Task: estimate the PBE result for ordered In0.5Ga0.5N [P-4m2, tetragonal] (remark: doubtful: the gap is so narrow that the bands may be inverted).
Answer: mean electron mass 0.04 m_e

Q: What does MACE-MPA-0 (machine-learned potential) give for Cd1 Cl1 Ga1 S2 [P2/m, monoclinic]?
A: The shear modulus (Hill average) is 16.91 GPa and the Young's modulus (Hill average) is 44.85 GPa.

Q: What does PBE give for Ge1 Na4 O6 Si1 [Cm, monoclinic] (at 6 GPa)?
A: The lattice constant a is 6.080 Å, the lattice constant b is 10.58 Å, the lattice constant c is 4.774 Å, the density is 3.123 g/cm³, the mean distance to the nearest neighbour is 1.863 Å and the shortest distance from Na to its first shell of neighbours is 2.223 Å.

Task: estimate the PBEsol result for CsCl-type lithium auride.
Answer: lattice constant a 3.059 Å

Q: What does HSE03 give for Y3TiO6 [P-62m] (+1% biaxial strain in the (0001) plane)?
A: The largest spin moment on one atom is 0.718 μB.

Task: estimate the PBE result for rutile-type magnesium difluoride (-0.8% [110] uniaxial strain).
Answer: hole mass (harmonic mean over directions) 3.060 m_e, energy relative to the unstrained cell 0.554 meV/atom and uniaxial stress, positive in tension -1.459 GPa

Q: What does PBEsol give for Ni2Ge [P63/mmc] (+2% uniaxial strain along [0001])?
A: The lattice constant a is 3.959 Å, the lattice constant c is 5.117 Å, the density is 9.085 g/cm³, the mean distance to the nearest neighbour is 2.377 Å, the shortest distance from Ni to its first shell of neighbours is 2.286 Å and the longest distance from Ni to its first shell of neighbours is 2.619 Å.
Experiment gives unstrained Ni2Ge (B8_1, P63/mmc) a = 3.934, c = 5.056 Å.

Q: What does r²SCAN give for layered perovskite strontium pyroniobate [Cmc2_1, orthorhombic] (biaxially strained by -0.5% in the (100) plane)?
A: The longest distance from Nb to its first shell of neighbours is 2.306 Å and the strain normal to the (100) plane is 0.289 %.

Q: What does PBE give for a 2D slab of HfNBr (hafnium nitride bromide) (+3% in-plane biaxial strain)?
A: The ionization energy is 6.29 eV.

Task: estimate the WC result for ordered NiGe0.5Si0.5 [Pmm2, orthorhombic].
Answer: density of states within about 0.2 eV of the Fermi level 0.473 states/eV per atom and mean Fermi velocity 5.263 10⁵ m/s

Q: What does r²SCAN give for face-centered cubic cobalt metal?
A: The net moment is 1.84 μB/atom.
Measurements on it find a saturation moment per atom of 1.7 μB (close-packed cubic).

Task: estimate the r²SCAN result for In3 N6 Sc1 Y2 [C2, monoclinic] (under uniaxial strain of +2.4% in the [001] direction, other dimensions fixed).
Answer: mean distance to the nearest neighbour 2.326 Å, shortest distance from N to its first shell of neighbours 2.295 Å and longest distance from N to its first shell of neighbours 2.503 Å

Q: What does PBE+D3(BJ) give for Hf1 I2 P2 Sn1 [Pm, monoclinic]?
A: The volume is 27.6 Å³/atom.

Task: estimate the PBE result for In3GaP2As2 [P3m1].
Answer: energy of formation -0.26 eV/atom

Task: estimate the WC result for C3 N1 Ti4 [R-3m, rhombohedral] (using the Hf4C3N cell parameters).
Answer: calculated band gap 0.00 eV

Task: estimate the PBEsol result for H4 Pt1 [I4_1md, tetragonal] (biaxially strained by -1% in the (001) plane) (remark: without LO-TO splitting).
Answer: top optical phonon 2291 cm-1